We ran RPBE ΔSCF on r2SCAN+rVV10 geometries on an N atom (bonded to H and 2 C, and to Ru of the surface) of intact adsorbed HNEt2 on pristine RuAl(110) (θ = 1.00 nm⁻²) (remark: its lab check passed, but had no case like this) and found that its binding energy of the N 1s photoemission line (zero at the Fermi level, calibrated using one measured line) is 400.07 eV. When the reaction O-H* + MoO2Cl2 → O-MoO2Cl* + HCl at a full inhibitor layer of (dimethylamino)trimethylsilane (bound by SiMe3(NMe2) + H* → SiC3H9* + C2H7N; 2.5 per nm²) on hydroxylated SiO2(101) in the α-cristobalite phase with 4.9 single (Q³) silanol sites per nm² (cell footprint 1.63 nm²) is calculated with r2SCAN+rVV10, the H–Cl distance of the forming or breaking bond in the activated complex is 1.72 Å, the Mo–O distance of the forming or breaking bond in the activated complex is 1.99 Å, the shortest reacting O–H distance at the TS (of 3) is 1.03 Å, the maximum reacting O-H separation at the transition state among 3 is 1.60 Å and the Mo–Cl distance of the forming or breaking bond in the activated complex is 2.66 Å. When W on Zn's site in ZnInGaO4 (R3m) (ordered model, charge +4, no free-carrier scattering, 1e20 defects/cm³) is calculated with PBEsol (partly with r2SCAN force constants) + T-matrix and Boltzmann transport (remark: the same calculation in r2SCAN missed its lab check on dopants that give free carriers; the real, disordered material conducts heat much less well), the average mass-only phonon-defect scattering rate at 0.5 THz is 0.020 ns⁻¹, the average mass-only phonon-defect scattering rate at 1 THz is 0.42 ns⁻¹, the average mass-only phonon-defect scattering rate at 1.5 THz is 3.8 ns⁻¹, the average mass-only phonon-defect scattering rate at 2 THz is 59 ns⁻¹, the average mass-only phonon-defect scattering rate at 3 THz is 54 ns⁻¹ and the average mass-only phonon-defect scattering rate at 4 THz is 35 ns⁻¹. We ran rev-vdW-DF2 on the reaction BH2Cl* → BH2* + Cl* on Cu(111) (remark: not checked against measurements) and found that its reaction energy for separately adsorbed reactants and products is 0.09 eV. When the reaction Ru(EtCp)(dmpd)* + H* → Ru(EtCp)* + Hdmpd* on Ru(0001) (Hdmpd: 2,4-dimethyl-1,3-pentadiene, dmpd: 2,4-dimethylpentadienyl) is calculated with r2SCAN+rVV10//rev-vdW-DF2 (remark: the same calculation in rev-vdW-DF2 missed its lab check; an adsorbed state has a lower form, perhaps behind a barrier; the path may rise further; only an estimate, as no saddle converged), the ETS − EIS, with the reactants adsorbed separately as the initial state is 1.13 eV. We ran ωB97M-V//r2SCAN+rVV10 on the reaction N-H* + ZrCp(NMe2)3 → N-Zr(C5H5)(NMe2)2* + HNMe2 (first ligand exchange) on NH2/NH-terminated β-Si3N4(0001) (6.0 NH2 nm⁻², 6.0 NH nm⁻²) (cell cross-section 1.50 nm² parallel to the surface) (remark: r2SCAN+rVV10 missed its lab check on barriers; includes a rearrangement after desorption) and found that its effective energy barrier including the desorption step (largest climb from any state to any later state) is 1.12 eV. We ran r2SCAN+rVV10 on Hf(NEtMe)4 adsorbed on Si(100)-(2×1), with one OH and one H on each dimer, and every OH on the same side of the row (coverage 0.42 per nm², reacted: HfC12H33N4 (with H from the surface, on O)) (remark: not checked against measurements; other products may be lower) and found that its energy change on reactive adsorption of the gas-phase molecule (negative if exothermic) is -2.50 eV. We ran transition-state theory on ωB97M-V//r2SCAN+rVV10 on the reaction HfCl4 → HfCl3* + Cl* at a full inhibitor layer of (dimethylamino)trimethylsilane (bound by SiMe3(NMe2) + H* → SiC3H9* + C2H7N; 2.5 per nm²) on a-HfO2 (6.7 OH/nm²) (surface cell area 1.19 nm², p = 10 Pa) (remark: not checked against measurements; a higher saddle may lie on the way; from a constrained structure, not a true saddle; one patch of a glass that a learned potential made; the product can fall back, so it assumes a further step that takes 1 s; with estimated vibrations) and found that its log10 of net reaction events per site per second at 150 °C, disregarding competing reactions is 2.5, its log10 of net reaction events per site per second at 250 °C, disregarding competing reactions is 2.2 and its log10 of net reaction events per site per second at 350 °C, disregarding competing reactions is 0.1. When an O atom (of a hydroxyl; neighbours Zn at 2.14 Å (which has 4 O), In at 2.19 Å (5 O), In at 2.23 Å (6 O); H at 1.022 Å; 1.02 Å from the defect) at interstitial H (charge -1; as a hydroxyl; nearest metals Zn at 2.5 Å, In at 2.6 Å, In at 2.7 Å, Zn at 2.8 Å and In at 2.8 Å) in amorphous In-Zn oxide (In:Zn = 1:1) is calculated with DFT (r2SCAN) (remark: not checked against measurements; a learned potential made the glass; it may ionize in a larger cell; metals trap two of the electrons, and in HSE06 such forms are almost never as stable as charge +1; includes a lasting rearrangement of the glass; without the cell's charged background, about 0.2 eV higher per unit of positive charge; with the core hole its sign may differ), the initial-state O 1s core-level shift (CLS) from the mean O binding energy in the defect-free film is 0.36 eV and the initial-state O 1s core-level binding energy shift relative to the same atom in the defect-free structure is 0.31 eV. When a 1,3-cyclohexadiene overlayer on rhodium(111) (1.57 nm² cell, chd: 1,3-cyclohexadiene) is calculated with rev-vdW-DF2 (remark: at best metastable in rev-vdW-DF2; a forced packing, past saturation), the work function Φ at 4.5 nm⁻² is 3.70 eV and the adsorbate Bader charge, averaged over the adlayer, at 4.5 adsorbates/nm² is -0.24 e. When MoCl2* → MoCl* + Cl* on Mo(321) is calculated with rev-vdW-DF2, the stretched Mo-Cl bond length in the TS geometry (bond breaking) is 2.72 Å, the magnitude of the imaginary frequency at the transition state in the rigid-slab approximation is 81 cm⁻¹, the total net Bader charge of the adsorbed species in the TS geometry is -0.99 e and the ΔZPE‡ (forward) is -0.02 eV. We ran hybrid DFT (HSE06) on an O vacancy near the monoclinic-HfO2(001)/amorphous-SiO2 interface (a-SiO2 side, 3.4 Å from interface 1, site with 2 Si nearest neighbors) (remark: one site in one model; one charge is only metastable; this method missed its lab check) and found that its thermodynamic charge-state transition energy (0/-2) measured from the valence band top of amorphous SiO2 is 6.39 eV, its conduction band minimum of amorphous SiO2 minus the (0/-2) charge transition level is 1.08 eV, its Et − EV (-1/-2, m-HfO2) is 5.75 eV, its E_CBM(monoclinic HfO2) − ε(-1/-2) is -0.07 eV, its thermodynamic charge-state transition energy (-1/-2) measured from the valence band top of amorphous SiO2 is 6.30 eV and its conduction band minimum of amorphous SiO2 minus the (-1/-2) charge transition level is 1.17 eV. We ran r2SCAN+rVV10 on the band of the O-H stretch of hydrogen-bonded OH bonded to two Al (the higher in wavenumber of 2 such; one mode per cell) at the reacting site after the step O-H* + Hf(MeCp)2Me(OMe) → O-Hf(MeCp)2(OMe)* + CH4 on OH-terminated α-Al2O3(0001) with 15.3 bridging OH nm⁻² (cell covering 1.4 square nanometres) (remark: such values missed their lab check in r2SCAN+rVV10; the product may have lower forms; rough for a hydrogen-bonded group) and found that its anharmonicity-corrected wavenumber (Morse model) is 3491 cm⁻¹. We ran DFT (r2SCAN) on an O atom (neighbours Zn at 1.91 Å (which has 4 O), Zn at 1.97 Å (4 O), Ga at 2.00 Å (5 O), Zn at 2.35 Å (5 O); 2.4 Å from the defect) at interstitial H (charge 0; as H on metal; nearest metals Ga at 1.8 Å, Ga at 2.5 Å, Zn at 2.7 Å, Zn at 3.1 Å and Zn at 3.3 Å) in amorphous oxide with a metal composition of In:Ga:Zn = 1:3:6 (remark: a learned potential made the glass; this form is never the stable one in HSE06) and found that its integrated s spin density within the atom's PAW sphere is 0.002 electrons and its p-orbital spin population in the atom's PAW sphere is 0.125 electrons. We ran transition-state theory on r2SCAN+rVV10 on the reaction Ta(NtBu)(NMe2)3 → Ta(NtBu)(NMe2)2* + NMe2* (Ta(NtBu)(NMe2)3 = (tert-butylimido)tris(dimethylamido)tantalum) at a full inhibitor layer of aniline (bound by aniline → C6H6N* + ½ H2; 2.0 per nm²) on W(110) (clean surface) (surface cell area 1.48 nm², p = 10 Pa) (remark: not checked against measurements; the product can fall back, so it assumes a further step that takes 1 s; with estimated vibrations) and found that its log10 of net reaction events per site per second at 150 °C, disregarding competing reactions is -2.8, its log10 of net reaction events per site per second at 250 °C, disregarding competing reactions is -5.9 and its log10 of net reaction events per site per second at 350 °C, disregarding competing reactions is -8.0. We ran HSE06-D3(BJ)//r2SCAN+rVV10 on the etch step *NH + HBr(g) → Br (on 1 Al) + *NH-H (HBr splitting its H-Br bond; once the site has reacted with 1 HBr) on clean AlN(10-10) (computational cell spanning 0.93 nm² in the surface plane) (remark: not checked against measurements) and found that its adsorption energy E_ads before reaction (negative = exothermic) is -0.78 eV and its reaction energy from separated reactants to product is -2.44 eV.